Calculated properties

formula & symmetry & functional & remark & SnSe–CaSe mixing energy (Fm-3m endmembers as reference) [meV atom⁻¹] \\
\hline
CaSnSe₂ & No. 123 & SCAN+rVV10 & doubtful & -3.491 \\
CaSn3Se4 & Pm-3m & optB88-vdW & doubtful & 2.610 \\